First-principles data

gaseous CF3COOH, name: trifluoroacetic acid by r²SCAN-D4//ωB97X-D3(BJ) (remark: not checked against measurements; the ion is at best metastable) → anion VDE 1.24 eV
AlH(CH3)2I* dissociation to AlH(CH3)2* + I* on the (110) face of the γ phase of TiAl, Al-terminated by RPBE//rev-vdW-DF2 (remark: this method puts whole depositions too far uphill; an adsorbate has partly split) → ΔrE for separately adsorbed species -0.30 eV
gas-phase reaction IrH(PF3)4 → IrH(PF3)3 + PF3 by CCSD(T)//PBE0-D3(BJ) (remark: not checked against measurements) → bond dissociation enthalpy (BDE) at 298 K 161.0 kJ mol⁻¹
8-cation-layer free-standing (111) slab of cubic P-43m HfO2, pristine surface, fixed symmetry by r²SCAN+rVV10 (remark: not checked against measurements; keeps its phase only while its symmetry is held) → average bond length in cation layer 1 from the surface with the higher vacuum level 2.167 Å, average bond length in cation layer 2 from the surface with the higher vacuum level 2.160 Å, average bond length in cation layer 3 from the surface with the higher vacuum level 2.162 Å, average bond length in cation layer 4 from the surface with the higher vacuum level 2.161 Å, average bond length in cation layer 5 from the surface with the higher vacuum level 2.161 Å, average bond length in cation layer 6 from the surface with the higher vacuum level 2.163 Å
reaction SiCl* → Cl* + Si* on Ni/Si-terminated NiSi(010) (axes b < a < c) by optB88-vdW//rev-vdW-DF2 (remark: the same calculation in rev-vdW-DF2 missed its lab check; the saddle is mainly another motion than the bond's breaking) → activation energy from the adsorbed reactant 0.48 eV
LaCl3(10-10), reaction La(acac)2* + Cl* → La vacancy + LaCl(acac)2(g) at a top La atom (originally bonded to 8 Cl), 1.96 nm² cell by RPBE//r²SCAN+rVV10 (remark: not checked against measurements) → etch product desorption energy 0.99 eV
underdense amorphous InGaZnO4 of density 5.53 g/cm³, Zn atom (bonded to 4 O; 3.52 Å from the defect) at an O vacancy (charge +2; the missing O was bonded to 3 In and 1 Zn; nearest metals In at 2.2 Å, In at 2.4 Å, In at 2.8 Å, In at 3.3 Å and Zn at 3.5 Å) by r²SCAN (remark: not checked against measurements; a learned potential made the glass; includes a lasting rearrangement of the glass; without the cell's charged background, about 0.2 eV higher per unit of positive charge; with the core hole its sign may differ) → Zn 1s binding energy shift without final-state effects, relative to the Zn average in the defect-free film 0.04 eV, Zn 1s binding energy shift in the initial-state approximation, relative to the same atom without the defect 0.09 eV
α-cristobalite SiO2(101) slab with single (Q3) silanols at a coverage of 4.9 nm⁻², O atom (in Cl2OV; bonded to V; accepting an H bond from O) of the adsorbed product of the step O-H* + VOCl3 → O-VOCl2* + HCl, 0.61 nm⁻² coverage by r²SCAN on r²SCAN+rVV10 geometries (remark: the product may have lower forms) → ground-state Bader charge of O -0.73 e, Bader charge on O in the core-hole state, including the charge of the hole -0.48 e, change in adsorbate Bader electron population from the ground state to the core-hole state (overestimates electron transfer) 0.27
gas-phase ligand exchange Si(CH3)3(N(CH3)2) + AlCl3 → SiCl(CH3)3 + Al(N(CH3)2)Cl2 by PBE0-D3(BJ)//ωB97X-D3(BJ) (remark: not checked against measurements; the saddle lies below the separated products) → singlet TS enthalpy relative to isolated reactants (T = 298 K) -17.2 kJ mol⁻¹
Al segregant at the Ta-terminated Cu(111)/WC-type TaN(0001) coincidence interface, one solute per 0.66 nm² of interface, lattice-matched at 4:3 surface cells with a 30° twist, mismatch strain of -0.6% and -0.6% taken up by TaN by RPBE (remark: not checked against measurements; an idealized interface, with no sites tried inside the TaN) → segregation energy at the most stable site, relative to a substitutional site in bulk Cu (negative = favorable segregation) -0.18 eV
bare TiN(100) surface, etch step *Ti + *NH2 + HF(g) → *Ti-F + NH3(g) (HF turning NH2 into NH3; once the site has reacted with 2 HF), A = 1.16 nm² per surface cell by r²SCAN+rVV10 (remark: its electronic state is in doubt; the saddle covers only a later part of the step) → Bader charge on the reacting N atom in the transition state -1.15 e, Bader charge on the reacting F atom in the transition state -0.82 e, Bader charge on the reacting H atom in the transition state 0.39 e
cubic gold (Au) in Fm-3m, In_Au at the ISF on the (111) plane by r²SCAN (VASP) (remark: not checked against measurements) → segregation energy at the site closest to the fault plane (negative = bound) -0.065 eV
gas-phase reaction Hf(NHMe)4 → Hf(NHMe)3 + NHMe by a collision-limit estimate on ωB97M(2)//PBE0-D3(BJ) (remark: not checked against measurements) → log10 of an upper bound on the high-pressure rate constant in s⁻¹ at 200 °C -26.4, log10 of an upper bound on the high-pressure rate constant in s⁻¹ at 300 °C -18.5, log10 of an upper bound on the high-pressure rate constant in s⁻¹ at 400 °C -12.9
nitrogen substituted on the oxygen site at the 180° domain wall on (010) in ferroelectric Pca2_1 HfO2, with the tetragonal pattern reversed and the polar layers in register, which is locally Pbca, at +1% biaxial strain across the polar axis, charge -1, defect at (0.25, 0.75, 0.25) of the non-polar parent's cell, 3-fold O site, one defect per 53 Å² of wall, wall moving with oxygen crossing the cation plane by r²SCAN on r²SCAN+rVV10 geometries (remark: not checked against measurements) → domain-wall motion barrier without the defect, for the same wall area 0.898 eV
SiC in P63mc, 4H polytype, in shear on (0001) along [1-100], other stresses relaxed by r²SCAN → length of the most stretched Si–C bond at 0% shear strain 1.888 Å, length of the most stretched Si–C bond at 1.4% shear strain 1.888 Å, length of the most stretched Si–C bond at 3.5% shear strain 1.889 Å, length of the most stretched Si–C bond at 7% shear strain 1.893 Å, length of the most stretched Si–C bond at 10.5% shear strain 1.901 Å, length of the most stretched Si–C bond at 14% shear strain 1.912 Å
clean Si(001)-(2×1) with one subsurface Sb atom just below the reaction site, reaction GeH4(g) → GeH3* + H* (dissociative adsorption) at the two atoms of one dimer (bare Si and bare Si), lateral cell area of 2.36 nm² by rev-vdW-DF2//r²SCAN+rVV10 (remark: not checked against measurements) → adsorption energy of the reactant before it reacts (negative values mean binding) -0.35 eV, ΔE_rxn from the separated reactants to the product -1.94 eV
N on O's site in amorphous In-Ga-Zn oxide (In:Ga:Zn = 1:1:4), at an O site originally bonded to Zn at 1.90 Å, Zn at 1.91 Å, In at 2.07 Å, Fermi level at the conduction band minimum, against ½N2 and ½O2 by HSE06 (remark: a learned potential made the glass; not checked against measurements, and a related check on crystals missed; a single hole may be bound too weakly; one site in one model; may include the glass's own relaxation) → defect formation energy, q = 0 4.44 eV
orthorhombic Y3Ag3Ga8 in Immm, structure optimized with r2SCAN, axes chosen so that c > b > a by LAK → G/A (ballistic) across (111) 0.243 ×10¹⁵ S/m²
chlorinated α-Al2O3(0001), with 5.1 terminal Cl and 5.1 bridging OH per nm², band of the bend of OH bonded to three Al (the lower in wavenumber of 2 such; 7 modes per cell), A_cell = 1.4 nm² by rev-vdW-DF2 (remark: such values missed their lab check in r2SCAN+rVV10; less sure, as it couples to atoms that were held) → intensity-weighted mean harmonic frequency 676 cm^-1
electron-attachment-induced cleavage of vapor-phase GeF(OH)3 into neutral Ge(OH)3 and the atomic fluorine anion by CCSD(T)//ωB97X-D3(BJ) (remark: not checked against measurements) → reaction threshold energy from thermochemistry at 0 K 2.27 eV
Cu(100) (clean surface), ordered monolayer of the thiol C12H23F3S (R-SH → RS* + ½ H2, R = 12,12,12-trifluorododecyl) by optB88-vdW on rev-vdW-DF2 geometries (remark: this kind of calculation missed its lab check; without the metal adatoms that real thiolates bind) → grafting density giving the lowest per-molecule energy (of 3.16, 3.94 and 4.51) 3.94 molecules/nm²
dissociation of adsorbed SiCl2F2 into SiClF2* and Cl* on Si-terminated NiSi2(111) by harmonic transition-state theory on RPBE//rev-vdW-DF2 (remark: the reactant is unbound in this method, so this means little) → 200 °C forward rate constant, log10(k/s⁻¹) 1.9, 300 °C forward rate constant, log10(k/s⁻¹) 3.7, 400 °C forward rate constant, log10(k/s⁻¹) 5.0
gaseous BH(OMe)2, name: dimethoxyborane by ωB97X-D3(BJ) → zero point energy (ZPE) 2.707 eV
cubic scandium trialuminide (Al3Sc) in Pm-3m, Na substituting for Sc by RPBE on r²SCAN geometries (remark: not checked against measurements) → solution energy of Na relative to bulk Na and bulk Sc 2.47 eV